Computed values

ωB97M-V/SMD//B3LYP-D4 run on the aqueous cleavage of the Si-N bond of Si(NH2)2(OH)-NH2 (a cluster model of silicon nitride) by HF with H3PO4, 3 further explicit waters, etchant at 1 mol/L, its parts already together, associative path (remark: this method missed its lab check) finished: free energy of the fourth transition state (forming the Si–O bond) with respect to the isolated reactants at 25 °C = -54.9 kJ mol⁻¹, ΔG for forming the fifth intermediate, an adduct, from the separate reactants at 25 °C = -96.9 kJ mol⁻¹, Gibbs free energy change ΔG from the free reactants to the 6th intermediate (adduct) at 25 °C = -139.7 kJ mol⁻¹, relative free energy of TS6 (Si-N scission, 25 °C, isolated reactants = 0) = -104.1 kJ mol⁻¹, relative free energy of the product complex (PC) at 25 °C, with the sum of the isolated reactants set to zero = -140.7 kJ mol⁻¹
PBE0-D3(BJ)/SMD//B3LYP-D4 run on HF/H3PO4-driven aqueous cleavage of the Si-O bond in the SiO_xN_y model cluster Si(NH2)3-OSiH3, with 3 extra water molecules treated explicitly, 1 mol L⁻¹ preassembled etchant, via an associative pathway (remark: this method missed its lab check) finished: fourth-TS Gibbs energy measured from the separated reactants, Si-O forms and H transfer, 25 °C = -42.9 kJ mol⁻¹, ΔG of adduct intermediate IM4 with respect to the separate reactants at 25 °C = -138.0 kJ mol⁻¹, Gibbs energy of the fifth transition state relative to the separated reactants (Si-O breaks and 2 H transfers, 25 °C) = -42.3 kJ/mol, relative free energy of the product complex (PC) at 25 °C, with the sum of the isolated reactants set to zero = -90.0 kJ mol⁻¹
ωB97M-V/C-PCM//B3LYP-D4 run on attack by H2O2, with retention of its O–O bond, that ruptures the Ta–O bond of a TaO(OH)2-OTaO(OH)2 cluster representing Ta2O5 in aqueous medium, plus 3 explicit H2O, etchant conc. 1 M, route beginning with attachment of the incoming group to the metal (remark: this method missed its lab check; includes the metal's uptake of water; the metal may hold too few waters; forms with a further bridge, which can be much lower, were left out) finished: ΔG(TS4) vs. separated reactants (Ta-O breaks, H transfer, 25 °C) = -89.2 kJ mol⁻¹, relative free energy of the product complex (PC) at 25 °C, with the sum of the isolated reactants set to zero = -109.9 kJ mol⁻¹
LC-ωPBE-D3(BJ)/SMD//B3LYP-D4 run on aqueous cleavage of the Si-O bond of Si(OSi(OH)3)F2-OSi(OH)3 (a cluster model of SiO2) by water (helped by H3PO4), associative attack at 1 molar etchant, with 3 more water molecules included explicitly (remark: this method missed its lab check) finished: TS4 Gibbs energy ΔG referenced to the separate reactants at 25 °C (Si–O bond rupture) = 39.7 kJ mol⁻¹, relative free energy of the product complex (PC) at 25 °C, with the sum of the isolated reactants set to zero = 19.5 kJ mol⁻¹
PBE0-D3(BJ)/SMD//B3LYP-D4 run on aqueous cleavage of the Si-As bond of SiH2(OH)-AsH2 (a cluster model of arsenic-doped silicon) by HF with H3O⁺, with 3 extra water molecules treated explicitly, 1 mol L⁻¹ preassembled etchant, via an associative pathway (remark: this method missed its lab check) finished: TS4 Gibbs energy ΔG referenced to the separate reactants at 25 °C (Si–As bond rupture) = 38.2 kJ mol⁻¹, relative free energy of the product complex (PC) at 25 °C, with the sum of the isolated reactants set to zero = -51.7 kJ mol⁻¹
LC-ωPBE-D3(BJ)/SMD//B3LYP-D4 run on the aqueous cleavage of the Si-N bond of SiF2-NH in the ring SiF2NH(SiH2NH) (a cluster model of silicon nitride) by water (helped by H3PO4), 3 further explicit waters, etchant at 1 mol/L, associative path (remark: this method missed its lab check; in ωB97M-V/SMD it lies below a neighboring minimum, so is no barrier from that side) finished: Gibbs free energy of the fourth transition state (H transfer) relative to the separated reactants at 25 °C = -41.7 kJ mol⁻¹